{"compound": "zirconium disilicide (ZrSi2)", "space_group": "Cmcm, orthorhombic", "system": "Rh incorporated on the Zr sublattice (Rh_Zr)", "method": "optB86b-vdW on r2SCAN geometries", "remark": "not checked against measurements", "dissolution energy of Rh with elemental bulk Rh and Zr as reference states [eV]": 2.16}